Simulation summary

loss of H⁻ from CHClI on gas-phase electron attachment to leave neutral CClI / r2SCAN-D4//ωB97X-D3(BJ) (remark: not checked against measurements) / Eth (thermochemical, 0 K) 3.16 eV
gas-phase dissociative ionization e⁻ + Mo(O)EtCl → MoOCl + C2H5⁺ + 2 e⁻ / CCSD(T)//ωB97X-D3(BJ) (remark: not checked against measurements; some of this molecule's thresholds have a large triples correction; a ground state's spin is unsure) / Eth (thermochemical, 0 K) 10.79 eV
Cl⁻ formation from gaseous OsO2Cl by electron-induced ion-pair dissociation, leaving OsO2⁺ / r2SCAN-D4//ωB97X-D3(BJ) (remark: not checked against measurements) / Eth (thermochemical, 0 K) 10.52 eV
gas-phase dissociative electron attachment e⁻ + WF5(NHMe) → WF4(NHMe) + F⁻ / ωB97M-V//ωB97X-D3(BJ) (remark: not checked against measurements) / Eth (thermochemical, 0 K) 0.96 eV
gas-phase dissociative ionization e⁻ + SnH3Et → SnH2Et⁺ + H + 2 e⁻ / B2GP-PLYP-D3(BJ)//ωB97X-D3(BJ) (remark: not checked against measurements) / Eth (thermochemical, 0 K) 10.09 eV
the gas-phase dissociative ionization e⁻ + EtCpH → EtCp⁺ + H + 2 e⁻, parent molecule: 1-ethylcyclopentadiene / r2SCAN-D4//ωB97X-D3(BJ) (remark: a ground state's spin is unsure) / Eth (thermochemical, 0 K) 10.96 eV
gas-phase ion-pair formation e⁻ + CoCl2(py) → CoCl2⁻ + pyridine⁺ + e⁻, py: pyridine / ωB97M-V//ωB97X-D3(BJ) (remark: not checked against measurements) / Eth (thermochemical, 0 K) 7.88 eV
EI fragmentation SeH(SiH3) + e⁻ → [SiH3]⁺ + SeH + 2e⁻ (gas phase) / B2GP-PLYP-D3(BJ)//ωB97X-D3(BJ) (remark: not checked against measurements) / Eth (thermochemical, 0 K) 11.20 eV
dissociative electron ionisation of an isolated TaCl2I molecule giving neutral TaClI, Cl⁺ and 2 outgoing electrons / ωB97M-V//ωB97X-D3(BJ) (remark: not checked against measurements; a ground state's spin is unsure) / Eth (thermochemical, 0 K) 17.85 eV
the gas-phase ion-pair formation e⁻ + CFClBrI → CFBrI⁺ + Cl⁻ + e⁻ / CCSD(T)//ωB97X-D3(BJ) (remark: not checked against measurements) / Eth (thermochemical, 0 K) 7.42 eV
TeO2⁺ + OH + 2e⁻ channel in electron ionization of gas-phase TeO2(OH) / CCSD(T)//ωB97X-D3(BJ) (remark: not checked against measurements; spin-contaminated) / Eth (thermochemical, 0 K) 12.32 eV
AlF(g) + e⁻ → Al⁻(g) + F(g) / ωB97M-V//ωB97X-D3(BJ) (remark: not checked against measurements) / Eth (thermochemical, 0 K) 6.69 eV